Simulation summary

When an As vacancy close to the interface between Al₂O₃ and the cation-terminated (001) surface of In₀.₅Ga₀.₅As (depth 4.9 Å in In₀.₅Ga₀.₅As from interface 1, upper cation-terminated In₀.₅Ga₀.₅As(001)/Al₂O₃ interface) is calculated with TASK (remark: one site in one model; one charge is only metastable; the same calculation in HSE06 missed its lab check), the (+3/+2) charge transition level above the VBM of In₀.₅Ga₀.₅As is -0.37 eV.